{"formula": "Mg2PtP", "sg": "P63/mmc", "case": "wavelength: 633, thickness: 10", "xc": "DFT-PBEsol", "smallest eigenvalue of the plasma frequency tensor [eV]": 3.74, "negative of the ratio of the real to the imaginary part of the permittivity at 633 nm": 0.00}